Computed values

At the r2SCAN with semicore states level, an In atom (bonded to 4 O at 1.99 to 2.20 Å) in amorphous In-Ga-O with In:Ga = 2:1 (defect-free, quenched sample 5) (remark: such values missed their lab check, which had only other elements; a learned potential made the glass) shows a ¹¹⁵In quadrupolar coupling constant C_Q of -363 MHz.
At the HSE06 on r2SCAN geometries level, an In atom (with a share of the trapped electrons; neighbours O at 2.14, 2.16, 2.21 and 2.62 Å; nearest metal Zn at 2.65 Å; 3.39 Å from the defect) at interstitial H (charge -1; as a hydroxyl; nearest metals Zn at 2.4 Å, Zn at 2.6 Å, In at 2.7 Å, In at 2.8 Å and In at 2.8 Å) in amorphous In-Zn oxide (In:Zn = 2:1) (remark: such values missed their lab check, which had only other elements; a learned potential made the glass; it may ionize in a larger cell; metals trap two of the electrons, and in HSE06 such forms are almost never as stable as charge +1) shows a ¹¹⁵In quadrupolar coupling constant C_Q of -346 MHz and an electric-field-gradient (EFG) asymmetry η of 0.66.
According to LAK on r2SCAN geometries, an In atom (bonded to 6 O; 3.95 Å from the defect) at an O vacancy with one H 2.6 Å away (charge -1; as H on metal; the missing O was bonded to 4 In; the metals nearest to the vacant site are In at 1.8 Å, In at 2.1 Å, In at 2.3 Å, In at 3.0 Å and In at 3.9 Å) in amorphous In2O3 (remark: such values missed their lab check, which had only other elements; a learned potential made the glass; it may ionize in a larger cell; metals trap two of the electrons, and in HSE06 such forms are almost never as stable as charge +1) has a ¹¹⁵In quadrupolar coupling constant C_Q of -137 MHz.
At the r2SCAN with semicore states level, an In atom (bonded to 6 O at 2.18 to 2.29 Å) in amorphous In-Zn-O with In:Zn = 5:1 (defect-free, quenched sample 4) (remark: such values missed their lab check, which had only other elements; a learned potential made the glass) shows a ¹¹⁵In quadrupolar coupling constant C_Q of -109 MHz.
According to r2SCAN, an In atom (bonded to 6 O; 3.23 Å from the defect) at an O vacancy holding two H (charge 0; as two H on metals; the missing O was bonded to 4 In; nearest metals In at 2.2 Å, In at 2.2 Å, In at 2.2 Å, In at 2.4 Å and In at 3.7 Å) in amorphous In-Ga-O with In:Ga = 3:1 (remark: such values missed their lab check, which had only other elements; a learned potential made the glass) has a ¹¹⁵In quadrupolar coupling constant C_Q of -194 MHz and an electric-field-gradient (EFG) asymmetry η of 0.44.
At the HSE06 on r2SCAN geometries level, an In atom (bonded to 4 O and 1 H; to 5 O without the defect; 2.00 Å from the defect) at an O vacancy holding one H (charge +1; as H on metal; the missing O was bonded to 3 In and 1 Zn; nearest metals In at 2.2 Å, In at 2.3 Å, Zn at 2.7 Å, In at 2.7 Å and Zn at 3.6 Å) in amorphous 10:1:1 indium-gallium-zinc oxide (remark: such values missed their lab check, which had only other elements; a learned potential made the glass) shows a ¹¹⁵In quadrupolar coupling constant C_Q of 150 MHz.